Computed values

compound & symmetry & system & theory & result \\
\hline
PtRhB2 & I-4m2 & P = 3 GPa & PET-MAD-S 1.6 (machine-learned potential) & min. optical phonon freq. at Γ (imag. as negative) 130.7 cm-1 \\
BaBi2Al2O7 & R32 & under biaxial strain of -1.5% in the (0001) plane & MACE-MPA-0 (machine-learned potential) & min. optical phonon freq. at Γ (imag. as negative) -55.35 cm-1 \\
Ag2ZnI4 & P-42m & - & GFN1-xTB (tight binding) & min. optical phonon freq. at Γ (imag. as negative) 39.08 cm-1 \\
ZrTaAlC & P6_3mc & - & PBEsol & min. optical phonon freq. at Γ (imag. as negative) 64.92 cm-1; basal-plane resistivity due to electron-phonon scattering at 300 K 16.26 μΩ cm; c-axis electron-phonon resistivity at 300 K 18.34 μΩ cm; dimensionless electron–phonon coupling λ_el-ph 0.227; mean free path l_e of conduction electrons at 300 K 12.01 nm \\